Computed values

formula	space group	functional	bulk modulus B_0 [GPa]
hexagonal LaPtSb	P-6m2, no. 187	DFT-PBE	86